Calculated properties

## CaNiIn4 in Cmcm, (100) surface, ending in CaNiIn4 over CaNiIn4
r²SCAN results
workfunction: 4.04 eV

## Ir3Ge7 in Im-3m, dilute Nb impurity
r²SCAN results
remark: it replaces Ge
dissolution enthalpy under solute-saturated conditions: 1.54 eV
relaxation volume ΔV_rel: 5.4 Å³ per solute atom